Compound; Space group; System; Method; Strain energy [meV/atom]; Average of the two in-plane principal stresses (tension taken as positive) [GPa]
VWSi4; No. 12; biaxially strained by +1% in the (001) plane; MACE-MPA-0 (machine-learned potential); 3.967; 4.767
tetragonal tungsten disilicide; No. 139; biaxially strained by -1.5% in the (100) plane; MACE-MPA-0 (machine-learned potential); 12.48; -9.980